First-principles data

GGA-PBEsol predicts that fluorite cadmium fluoride [Fm-3m] has a ν (Hill average) of 0.368, a longitudinal sound speed in the polycrystalline material of 4.887 km s⁻¹, a transverse sound velocity v_t of the polycrystalline aggregate of 2.232 km s⁻¹ and a θ_D from the mean sound velocity of 317.8 K. In experiments on it, the Poisson's ratio is 0.358 (fluorite, 295 K, Hill average of single-crystal constants, ultrasonic pulse), the longitudinal speed of sound is 4.838 km/s (fluorite, 295 K, Hill average of single-crystal constants, ultrasonic pulse), the transverse speed of sound is 2.274 km/s (fluorite, 295 K, Hill average of single-crystal constants, ultrasonic pulse) and the Debye temperature is 328 K.